Simulation summary

Crystal; Case; Functional; Remark; ¹⁷O HFC principal value A_ii (lowest in magnitude) [MHz]; ¹⁷O principal hyperfine coupling constant (middle by magnitude) [MHz]; ¹⁷O A-tensor eigenvalue of largest magnitude [MHz]; Core-polarisation term of the isotropic ¹⁷O HFCC [MHz]
monoclinic HfO2; S–H complex (S(O)–H(i)), charge 0, spin 1/2, on the O site with 3 Hf at a mean 2.08 Å, about C1 symmetry, nucleus: O with 3 Hf at 2.05 to 2.13 Å and 1 H at 2.20 Å, 2.2 Å from the atom with the most spin; HSE06; this charge is never the stable one; -16.2; -16.5; -36.9; 5.42